Simulation summary

splitting of surface-bound (CH₃)₂NNH₂ into surface-bound CH₃N(CH₂)NH₂ and H on the ruthenium (0001) surface already carrying 1.9 ethylcyclopentadienyl ligands per square nanometer, 1.59 nm² surface supercell
functional: RPBE//rev-vdW-DF2
remark: any barrier to entering the layer is left out
energy of the activated complex relative to the reactant in the gas phase: 1.37 eV